| compound | space group | system | theory | remark | result |
|---|---|---|---|---|---|
| Pt5SnP | P4/mmm | r2SCAN structure | LAK | the lattice has imaginary phonons at 295 K in one or more functionals | ρ₀λ product along a (constant mean free path approximation) 19.6 ×10⁻¹⁶ Ω m²; ρλ along the c axis at constant λ 12.7 ×10⁻¹⁶ Ω m²; ρλ (constant λ, from direction-averaged σ) 16.6 ×10⁻¹⁶ Ω m² |
| Ru(CO)⁻ formation by electron attachment to gas-phase RuH(CO) with loss of a neutral hydrogen atom | - | - | B2GP-PLYP-D3(BJ)//ωB97X-D3(BJ) | not checked against measurements; spin-contaminated | thermodynamic threshold (T = 0 K) 1.66 eV |
| bare Mo(110) versus α-cristobalite SiO2(101) with 4.9 Si-H per nm² | - | initial uptake of MoCl5 after the inhibitor (dimethylamino)trimethylsilane (100 Pa; a layer with a one-molecule gap in each cell wherever it stays), precursor at 10 Pa | transition-state theory on rev-vdW-DF2//r2SCAN+rVV10 (no better than guessing on published processes) | this method missed its lab check on sticking probabilities; first steps on ideal surfaces, not a film's selectivity; the limits are for a further step that takes 1 s or no time; this approach missed its lab check on selectivity; uptake on Mo(110) may be too high | lower limit of log10 of the uptake rate on Mo(110) over that on H-terminated cristobalite (250 °C) 10; lower limit of log10 of the uptake rate on Mo(110) over that on H-terminated cristobalite (400 °C) 8.8; lower limit of log10 of the uptake rate on Mo(110) over that on H-terminated cristobalite (550 °C) 8; upper limit of log10 of the uptake rate on Mo(110) over that on H-terminated cristobalite (250 °C) 14.5; upper limit of log10 of the uptake rate on Mo(110) over that on H-terminated cristobalite (400 °C) 12.3; upper limit of log10 of the uptake rate on Mo(110) over that on H-terminated cristobalite (550 °C) 10.9 |
| OH-terminated amorphous Al2O3 (7.2 OH nm⁻²) | - | isopropoxodimethylaluminium adsorbed on a full inhibitor layer of acetylacetone (enol) (bound by Hacac + OH* → C5H7O2* + H2O; 3.6 per nm²), 1.11 nm² cell | rev-vdW-DF2//r2SCAN+rVV10 | not checked against measurements; one patch of a glass that a learned potential made; the slab has a lower form | adsorption energy for molecular (undissociated) adsorption, negative if favorable -1.43 eV |